Simulation summary

* K₂LiF₃ [C2/c]: HSEsol (remark: doubtful: it includes the strain energy of another functional's geometry) ΔH_mix relative to KF (Fm3̄m) and LiF (Fm3̄m) 117.0 meV per atom
* ordered K₀.₅Li₀.₅F [C2/m]: GGA-PBEsol (remark: doubtful: the cell and its end members may not have kept one structure) ΔH_mix relative to KF (Fm3̄m) and LiF (Fm3̄m) 92.82 meV per atom
* KLi₅F₆ [C2/m]: DFT-LDA (remark: doubtful: it includes the strain energy of another functional's geometry) ΔH_mix relative to KF (Fm3̄m) and LiF (Fm3̄m) 119.3 meV per atom